First-principles data

Q: What does DFT (PBEsol) give for Hg2MgZn3S6 (No. 6)?
A: The ΔEf is -0.67 eV atom⁻¹.